Calculations on Al7P4Sb2As (P1) with r2SCAN yield a theoretical density of 3.244 g/cc, a mean nearest-neighbour (NN) spacing of 2.420 Å, an a of 6.965 Å, a lattice parameter b of 6.976 Å, a unit-cell parameter c of 6.978 Å and an average nearest-neighbor distance around Sb (CN = 4) of 2.630 Å.

Calculations on ZnGeSbAs (I2_12_12_1) with PBEsol yield a theoretical density of 5.506 g/cc, a mean nearest-neighbour (NN) spacing of 2.504 Å, an a of 5.856 Å, a lattice parameter b of 5.896 Å, a unit-cell parameter c of 11.69 Å and an average nearest-neighbor distance around As (CN = 4) of 2.477 Å.

Calculations on VMoSi (P-62m) with r2SCAN yield a theoretical density of 6.908 g/cc, a mean nearest-neighbour (NN) spacing of 2.498 Å, an a of 6.796 Å, a unit-cell parameter c of 3.155 Å and an average nearest-neighbor distance around V (CN = 11) of 2.741 Å.

Calculations on Ta2Pd18InGa3 (I4/mmm) with r2SCAN yield a theoretical density of 11.94 g/cc, a mean nearest-neighbour (NN) spacing of 2.723 Å, an a of 5.547 Å, a unit-cell parameter c of 23.51 Å, an average nearest-neighbor distance around Ga (CN = 12) of 2.773 Å and an average nearest-neighbor distance around In (CN = 12) of 2.814 Å.

With r2SCAN, we obtain for Nb8NiPt3 (I4mm) a theoretical density of 11.41 g/cc, a mean nearest-neighbour (NN) spacing of 2.723 Å, an a of 4.693 Å, a unit-cell parameter c of 18.34 Å, an average nearest-neighbor distance around Pt (CN = 14) of 2.945 Å and an average nearest-neighbor distance around Ni (CN = 14) of 2.936 Å.

Calculations on ordered Zr0.75Ti0.25Te3 (Cm) with r²SCAN+D3(BJ) yield a theoretical density of 6.658 g/cc, a mean nearest-neighbour (NN) spacing of 2.861 Å, an a of 11.77 Å, a lattice parameter b of 7.801 Å, a unit-cell parameter c of 11.03 Å and a conventional unit-cell parameter β of 114.1 deg.

With PBEsol, we obtain for Sr2CuPd (Cm) a theoretical density of 4.632 g/cc, a mean nearest-neighbour (NN) spacing of 2.827 Å, an average nearest-neighbor distance around Cu (CN = 3) of 2.507 Å and an average nearest-neighbor distance around Pd (CN = 3) of 2.507 Å.

With PBEsol, we obtain for Eu2Co3RuSi4 (C222) a theoretical density of 7.518 g/cc, a mean nearest-neighbour (NN) spacing of 2.421 Å, an a of 5.574 Å, a lattice parameter b of 9.869 Å, a unit-cell parameter c of 5.574 Å and an average nearest-neighbor distance around Ru (CN = 4) of 2.325 Å.

Calculations on Ge2Sn2Se3Te (Amm2) with r²SCAN+rVV10 yield a theoretical density of 5.972 g/cc, a mean nearest-neighbour (NN) spacing of 2.649 Å, an a of 8.430 Å, a lattice parameter b of 4.223 Å, a unit-cell parameter c of 11.67 Å and an average nearest-neighbor distance around Ge (CN = 5) of 2.901 Å.

Calculations on Be2Zn2TeS3 (Cm) with PBEsol yield a theoretical density of 4.176 g/cc, a mean nearest-neighbour (NN) spacing of 2.182 Å, an a of 12.38 Å, a lattice parameter b of 3.752 Å, a unit-cell parameter c of 6.482 Å and a conventional unit-cell parameter β of 100.2 deg.

With r2SCAN, we obtain for HfGaAlTl (F222) a theoretical density of 10.53 g/cc, a mean nearest-neighbour (NN) spacing of 2.816 Å, an average nearest-neighbor distance around Al (CN = 12) of 3.009 Å and an average nearest-neighbor distance around Tl (CN = 12) of 3.009 Å.

Calculations on NaAg11Sb4O16 (P2) with HSE06 yield a theoretical density of 7.227 g/cc, a mean nearest-neighbour (NN) spacing of 2.107 Å, an a of 7.104 Å, a lattice parameter b of 7.200 Å, a unit-cell parameter c of 8.772 Å and a conventional unit-cell parameter β of 90.28 deg.